DFT results

crystal & space group & method & remark & volume [Å³/atom] \\
\hline
ZrCoNiGa & Imm2 & DFT-r2SCAN & doubtful & 14.1 \\